Task: estimate the rev-vdW-DF2 result for the reaction Ni(CH2CHCH2)2* → Ni(CH2CHCH2)* + CH2CHCH2* on Si-terminated NiSi2(111) precovered with 2.6 N(CH3)2 per nm² (1.15 nm² cell).
Answer: Ni–C distance in the transition state, breaking bond 2.50 Å, ν_imag of the transition state (magnitude, slab frozen) 74 cm-1, net QTAIM charge on the adsorbate in the transition state -1.23 e and ZPE(TS) − ZPE(reactant state) 0.00 eV